Computed values

amorphous In-Ga-Zn oxide (In:Ga:Zn = 3:2:1), O atom (bonded to 2 Ga and 1 Zn; to 1 In, 2 Ga and 1 Zn without the defect; 3.04 Å from the defect) at interstitial H (charge -1; as a hydroxyl; nearest metals Ga at 2.4 Å, In at 2.8 Å, In at 3.0 Å, In at 3.2 Å and Ga at 3.2 Å) by LAK on r2SCAN geometries (remark: such values missed their lab check; a learned potential made the glass; it may ionize in a larger cell; metals trap two of the electrons, and in HSE06 such forms are almost never as stable as charge +1; includes a lasting rearrangement of the glass) → oxygen-17 quadrupolar coupling C_Q -3.57 MHz
H-passivated Ge(111) (one H per top Ge atom) in which 2.4 H/nm² have been swapped for Br, 1.25 nm² cell by RPBE//r2SCAN+rVV10 (remark: r2SCAN+rVV10 missed its lab check on level shifts) → change in vacuum level on surface modification, aligned to the potential in the slab interior 0.72 eV